First-principles data

## bare W(110), surface W atom (bonded to 10 W, and to S of the adsorbate; level with the adsorbate-free surface's top heavy atom; one of 3 alike) beside reacted SF4 (split into S (on W) and 4 × F (on W)), coverage 0.88 per nm²
r2SCAN on r2SCAN+rVV10 geometries results
remark: other products may be lower
Bader charge of W (ground state): 0.23 e
Bader charge of W (with the core hole, counting its charge): -0.34 e